Simulation summary

Task: estimate the r2SCAN's bands fitted to HSE06's (with spin-orbit coupling) result for beryllium monoxide (F-43m) (temperature: 300, bands: hse06, carriers: holes, doping: 19).
Answer: band gap of the bands used, in HSE06 with spin-orbit coupling 8.67 eV

Task: estimate the r2SCAN's bands fitted to HSE06's (with spin-orbit coupling) result for alpha-magnesium orthogermanate (temperature: 300, bands: hse06, carriers: electrons, doping: 19).
Answer: band gap of the bands used, in HSE06 with spin-orbit coupling 5.50 eV

Q: What does r2SCAN's bands fitted to HSE06's (with spin-orbit coupling) give for disodium tetratellurite (P-1)?
A: The band gap of the bands used, in HSE06 with spin-orbit coupling is 4.20 eV.

Task: estimate the r2SCAN's bands fitted to HSE06's (with spin-orbit coupling) result for Ge2TeSe (R3m) (temperature: 600, bands: hse06, carriers: holes, doping: 19).
Answer: band gap of the bands used, in HSE06 with spin-orbit coupling 0.62 eV

Task: estimate the r2SCAN's bands fitted to HSE06's (with spin-orbit coupling) result for Ba2Mg2SnN4 (Ibam) (temperature: 300, bands: hse06, carriers: electrons, doping: 19).
Answer: band gap of the bands used, in HSE06 with spin-orbit coupling 2.69 eV

Q: What does r2SCAN's bands fitted to HSE06's (with spin-orbit coupling) give for Li2MgH4 (Cmmm) (temperature: 600, bands: hse06, carriers: holes, doping: 21)?
A: The band gap of the bands used, in HSE06 with spin-orbit coupling is 5.03 eV.

Q: What does r2SCAN's bands fitted to HSE06's (with spin-orbit coupling) give for caesium hexachloroniobate(V) (R-3) (temperature: 300, bands: hse06, carriers: holes, doping: 19)?
A: The band gap of the bands used, in HSE06 with spin-orbit coupling is 3.35 eV.

Task: estimate the r2SCAN's bands fitted to HSE06's (with spin-orbit coupling) result for RbGaSbH (P3m1) (temperature: 300, bands: hse06, carriers: electrons, doping: 19).
Answer: band gap of the bands used, in HSE06 with spin-orbit coupling 1.14 eV

Q: What does r2SCAN's bands fitted to HSE06's (with spin-orbit coupling) give for Zn3Al2Te6 (R3)?
A: The band gap of the bands used, in HSE06 with spin-orbit coupling is 2.24 eV.

Task: estimate the r2SCAN's bands fitted to HSE06's (with spin-orbit coupling) result for Be2PdS3 (P-4m2).
Answer: band gap of the bands used, in HSE06 with spin-orbit coupling 2.03 eV

Task: estimate the r2SCAN's bands fitted to HSE06's (with spin-orbit coupling) result for trigonal caesium bismuth bromide (temperature: 300, bands: hse06, carriers: holes, doping: 19).
Answer: band gap of the bands used, in HSE06 with spin-orbit coupling 2.23 eV

Task: estimate the r2SCAN's bands fitted to HSE06's (with spin-orbit coupling) result for Cs2LiBiBr6 (P-3m1) (temperature: 300, bands: hse06, carriers: holes, doping: 19).
Answer: band gap of the bands used, in HSE06 with spin-orbit coupling 3.04 eV

Task: estimate the r2SCAN's bands fitted to HSE06's (with spin-orbit coupling) result for SrCu2O2 (I41/amd) (temperature: 300, bands: hse06, carriers: holes, doping: 19).
Answer: band gap of the bands used, in HSE06 with spin-orbit coupling 3.13 eV

Q: What does r2SCAN's bands fitted to HSE06's (with spin-orbit coupling) give for Mg2PoI2 (R-3m) (temperature: 300, bands: hse06, carriers: holes, doping: 19)?
A: The band gap of the bands used, in HSE06 with spin-orbit coupling is 0.88 eV.

Task: estimate the r2SCAN's bands fitted to HSE06's (with spin-orbit coupling) result for CuSiPS (Pca21) (temperature: 300, bands: hse06, carriers: holes, doping: 19).
Answer: band gap of the bands used, in HSE06 with spin-orbit coupling 1.86 eV

Task: estimate the r2SCAN's bands fitted to HSE06's (with spin-orbit coupling) result for ZnBe4Se5 (R3m) (temperature: 300, bands: hse06, carriers: holes, doping: 19).
Answer: band gap of the bands used, in HSE06 with spin-orbit coupling 3.24 eV

Task: estimate the r2SCAN's bands fitted to HSE06's (with spin-orbit coupling) result for RbAuS (Cmcm) (temperature: 300, bands: hse06, carriers: holes, doping: 19).
Answer: band gap of the bands used, in HSE06 with spin-orbit coupling 2.84 eV

Q: What does r2SCAN's bands fitted to HSE06's (with spin-orbit coupling) give for defect chalcopyrite HgIn2Te4 (I-4)?
A: The band gap of the bands used, in HSE06 with spin-orbit coupling is 1.03 eV.

Q: What does r2SCAN's bands fitted to HSE06's (with spin-orbit coupling) give for NbHS2 (P63/mmc) (temperature: 300, bands: hse06, carriers: holes, doping: 19)?
A: The band gap of the bands used, in HSE06 with spin-orbit coupling is 2.29 eV.

Task: estimate the r2SCAN's bands fitted to HSE06's (with spin-orbit coupling) result for GaPN2 (Pc) (temperature: 300, bands: hse06, carriers: holes, doping: 19).
Answer: band gap of the bands used, in HSE06 with spin-orbit coupling 3.26 eV

Task: estimate the r2SCAN's bands fitted to HSE06's (with spin-orbit coupling) result for NaNbO2 (P63/mmc) (temperature: 300, bands: hse06, carriers: holes, doping: 19).
Answer: band gap of the bands used, in HSE06 with spin-orbit coupling 2.26 eV

Q: What does r2SCAN's bands fitted to HSE06's (with spin-orbit coupling) give for LiAsSeS (Cc)?
A: The band gap of the bands used, in HSE06 with spin-orbit coupling is 1.11 eV.

Q: What does r2SCAN's bands fitted to HSE06's (with spin-orbit coupling) give for MoSeS (P63mc) (temperature: 300, bands: hse06, carriers: holes, doping: 19)?
A: The band gap of the bands used, in HSE06 with spin-orbit coupling is 1.16 eV.

Q: What does r2SCAN's bands fitted to HSE06's (with spin-orbit coupling) give for ZnBe2S3 (Imm2) (temperature: 300, bands: hse06, carriers: holes, doping: 19)?
A: The band gap of the bands used, in HSE06 with spin-orbit coupling is 3.98 eV.